* VMnGa5 [Cmmm]: r2SCAN shear modulus G 70 GPa, tensile modulus 172 GPa
* Nb2Ni3Ga(20-23) surface [P6_3/mmc]: r2SCAN γ_surf 2.4 J/m²
* SrRhPb [Pnma], (101) surface: r2SCAN γ_surf 0.7 J/m²
* Ga3AlSb4 [I-42m]: TASK calculated Eg^dir − Eg (TASK) 0.08 eV
* La3ScAl8 [R3m]: r2SCAN shear modulus G 47 GPa, tensile modulus 117 GPa
* La2Pt4In3 [C2/m]: r2SCAN enthalpy of formation -0.9 eV per atom
* CaPbTi2O6 [Amm2]: G0W0 with spin-orbit coupling calculated VBM–CBM gap 4.3 eV
* TiCu3(1 1 1) surface [P4/nmm]: r2SCAN γ_surf 1.9 J/m²